Calculated properties

Calculations on Heusler MnCo<sub>2</sub>Si [#225] (+1% biaxial strain in the (111) plane) with MS-PBEl yield a computed E<sub>g</sub> of 0.00 eV. Experimentally, unstrained MnCo2Si (full-Heusler, Fm-3m) has a band gap of 0 eV (metallic, no gap).
Calculations on ReNi<sub>7</sub> [#225] with PBEsol+SOC yield a computed E<sub>g</sub> of 0.00 eV.
With LDA, we obtain for CuNb<sub>2</sub>O<sub>6</sub> [#12] (remark: not the ground state; doubtful: the gap is so narrow that the bands may be crossed or inverted) a computed E<sub>g</sub> of 0.07 eV. Experiment gives CuNb2O6 (phase not stated) a band gap of 1.9 eV (powder, p-type, solution combustion synthesis, calcined at 600 C).
Calculations on ordered In<sub>0.25</sub>Ga<sub>0.75</sub>Te<sub>0.5</sub>Se<sub>0.5</sub> [#8] (-2% uniaxial strain along [010]) with HSE06+D3 yield a computed E<sub>g</sub> of 1.14 eV.
Calculations on Au<sub>8</sub>AgSn<sub>2</sub> [#12] (-1.5% uniaxial strain along [100]) with PBEsol yield a computed E<sub>g</sub> of 0.00 eV.
With PBEsol, we obtain for CsRbNbCl<sub>4</sub>Br<sub>2</sub> [#119] (+3% uniaxial strain along [001], other dimensions held) a computed E<sub>g</sub> of 0.00 eV.
With r2SCAN, we obtain for Fe<sub>3</sub>ZnGe<sub>2</sub> [#191] a computed E<sub>g</sub> of 0.00 eV.
With PBEsol, we obtain for CuBiTe<sub>2</sub> [#122] a computed E<sub>g</sub> of 0.00 eV.
With PBEsol, we obtain for Hf2W7 [P-3m1] (-3% biaxial strain in the (0001) plane, other dimensions held) a computed E<sub>g</sub> of 0.00 eV.
Calculations on BeZnSiGeAs<sub>4</sub> [#1] with evGW0@r²SCAN yield a computed E<sub>g</sub> of 1.41 eV.
Calculations on CuAlS<sub>2</sub> [#31] with WC yield a computed E<sub>g</sub> of 0.37 eV. Measurements on CuAlS2 (chalcopyrite, I-42d) find a band gap of 3.49 eV (300 K, direct, electroreflectance).
Calculations on stannite Cu2ZnGeS4 [I-42m] (+4.5% shear strain between [001] and [100]) with SOGGA yield a computed E<sub>g</sub> of 0.43 eV. Measurements on unstrained Cu2ZnGeS4 (stannite, I-42m) find a band gap of 2.25 eV (300 K, direct).
With r2SCAN, we obtain for Hf<sub>2</sub>MnSe<sub>4</sub> [#12] a computed E<sub>g</sub> of 0.00 eV.
Calculations on CaMgCo<sub>4</sub> [#216] (+0.75% uniaxial strain along [001]) with PBEsol yield a computed E<sub>g</sub> of 0.00 eV.
With r2SCAN, we obtain for ordered PbZr<sub>0.5</sub>Ti<sub>0.5</sub>N<sub>2</sub> [#99] a computed E<sub>g</sub> of 0.74 eV.
With LDA, we obtain for AgNa<sub>2</sub>VSe<sub>4</sub> [#121] a computed E<sub>g</sub> of 0.35 eV.